hydrogenated a-SiCN containing 21 atom % H (Si<sub>46</sub>N<sub>32</sub>C<sub>26</sub>H<sub>28</sub> supercell), reaction Si-H + HF → Si-F + H2 of one molecule with one Si-H bond, at one 1.49 Å bond picked as typical, with the attacked Si bonded to H at 1.49, N at 1.87, C at 1.88 and C at 1.98 Å, and the leaving H to 1 Si, in the product by r2SCAN+rVV10 (remark: the glass is a bond-switching model) → interatomic distance from the attacked Si center to the F of the reacting molecule 1.62 Å
organosilicate glass (SiCOH) with CH3/Si = 1/3 (Si<sub>30</sub>C<sub>10</sub>O<sub>55</sub>H<sub>30</sub> model), reaction Si-CH3 + HF → Si-F + CH4 of one molecule with one Si-CH3 bond, post-reaction structure, single representative site, starting from Si-C length 1.83 Å, attacked Si coordination 3 O + 1 C, leaving C coordination 3 H + 1 Si, angles at C of 110, 110 and 112 deg to the bond by r2SCAN+rVV10 (remark: the glass is a bond-switching model) → interatomic distance from the attacked Si center to the F of the reacting molecule 1.58 Å
Si-rich a-SiN:H with 13 at.% H (Si<sub>52</sub>N<sub>56</sub>H<sub>16</sub> model), reaction Si-H + HF → Si-F + H2 of one molecule with one Si-H bond, at one 1.48 Å bond picked as typical, with the attacked Si bonded to 1 H and 3 N, and the leaving H to 1 Si, in the product by r2SCAN+rVV10 (remark: the glass is a bond-switching model) → interatomic distance from the attacked Si center to the F of the reacting molecule 1.60 Å
porous organosilicate glass (SiCOH) with a CH3:Si ratio of 2:3 (Si<sub>27</sub>C<sub>18</sub>O<sub>45</sub>H<sub>54</sub> model), reaction Si-CH3 + HF → Si-F + CH4 of one molecule with one Si-CH3 bond, at one 1.84 Å bond picked for a low transition state, with the attacked Si bonded to O at 1.62, O at 1.62, O at 1.63 and C at 1.84 Å, and the leaving C to H at 1.09, H at 1.09, H at 1.10 and Si at 1.84 Å at angles of 110°, 111° and 111° to the bond, in the product by r2SCAN+rVV10 (remark: the glass is a bond-switching model) → interatomic distance from the attacked Si center to the F of the reacting molecule 1.59 Å
hydrogenated amorphous silicon carbide (SiC:H) with 42% H (modelled as Si40C44H60), reaction Si-H + HF → Si-F + H2 of one molecule with one Si-H bond, at one 1.51 Å bond picked as typical, with the attacked Si bonded to 1 H and 3 C, and the leaving H to 1 Si, in the product by r2SCAN+rVV10 (remark: the glass is a bond-switching model) → interatomic distance from the attacked Si center to the F of the reacting molecule 1.66 Å
a-SiN:H with 20 at.% H (Si<sub>44</sub>N<sub>62</sub>H<sub>26</sub> model), reaction Si-H + HF → Si-F + H2 of one molecule with one Si-H bond, at one 1.47 Å bond picked as typical, with the attacked Si bonded to H at 1.47, N at 1.72, N at 1.75 and N at 1.85 Å, and the leaving H to 1 Si, in the product by r2SCAN+rVV10 (remark: the glass is a bond-switching model) → interatomic distance from the attacked Si center to the F of the reacting molecule 1.59 Å
amorphous organosilicate dielectric (SiCOH) containing one -CH3 group per silicon atom (simulated as Si<sub>22</sub>C<sub>22</sub>O<sub>33</sub>H<sub>66</sub>), reaction Si-CH3 + HF → Si-F + CH4 of one molecule with one Si-CH3 bond, post-reaction structure, single representative site, starting from Si-C length 1.84 Å, attacked Si coordination 3 O + 1 C, leaving C coordination 3 H + 1 Si, angles at C of 110, 111 and 112 deg to the bond by r2SCAN+rVV10 (remark: the glass is a bond-switching model) → interatomic distance from the attacked Si center to the F of the reacting molecule 1.59 Å